Simulation summary

formula	symmetry	method	average volume per atom [Å³ per atom]
hexagonal Al2TeSe	No. 187	vdW-DF2	31.0